With r2SCAN+rVV10, we obtain for a C atom (in C4F3; bonded to F and C, and to 3 W of the surface) of reacted hexafluorobutadiene (split into 3 × F (on W) and C4F3 (on W)) on W(110) (clean surface) (coverage 0.88 per nm²) (remark: other products may be lower) a carbon–fluorine bond length of 1.36 Å, a bonded C–C distance of 1.46 Å, a shortest C–W_surf bond distance of 2.25 Å, a length of the longest bond from carbon to surface tungsten of 2.31 Å and a height relative to the topmost heavy atom of the surface before adsorption of 1.5 Å.
With r2SCAN+rVV10, we obtain for a C atom (bonded to F, and to 3 Ir of the surface) of intact adsorbed CF on Ir(111) (clean surface) (coverage 0.98 per nm²) a carbon–fluorine bond length of 1.32 Å, a shortest C–Ir_surf bond distance of 2.00 Å, a length of the longest bond from carbon to surface iridium of 2.01 Å and a height relative to the topmost heavy atom of the surface before adsorption of 1.3 Å.